DFT results

## clean (-111)-oriented monoclinic HfO2 surface, surface Hf atom (bonded to 6 O, and to Cl of the adsorbate; 0.8 Å below the adsorbate-free surface's top heavy atom; one of 4 alike) beside reacted NbCl5 (split into Cl4Nb (on Hf and O) and Cl (on Hf)), coverage 0.76 per nm²
r2SCAN on r2SCAN+rVV10 geometries results
remark: other products may be lower
initial-state Bader charge of Hf (no core hole): 2.62 e
Bader atomic charge q(Hf) in the core-hole final state, hole charge counted: 2.73 e
range of initial-state Hf 4f7/2 core-level shifts among like atoms (max − min): 0.16 eV